First-principles data

| formula | space group | theory | remark | E_f [eV per atom] |
|---|---|---|---|---|
| tetragonal ZnRuFeGe | I4/mmm | PET-OMat-S (machine-learned potential) | - | 0.0 |
| TiTaC2 | R-3m | DFT-r2SCAN | - | -1.0 |
| monoclinic Y2LuLaO6 | Pm | SevenNet-l3i5 (machine-learned potential) | - | -3.5 |
| ZrTiS2Se2 | Pm | DFT-r2SCAN | doubtful: it includes the strain energy of another functional's geometry | -1.5 |
| trigonal Pd2Ir2GeSi | P3m1 | PET-OMAD-S (machine-learned potential) | - | -0.4 |
| tetragonal LaSi2TaO8 | I-4m2 | MACE-MPA-0 (machine-learned potential) | - | -3.0 |
| monoclinic PbHfZr2Si2O12 | C2 | DFT-PBE | - | -2.6 |
| trigonal Sn3Ag5Pd4 | P3m1 | MACE-MPA-0 (machine-learned potential) | - | -0.2 |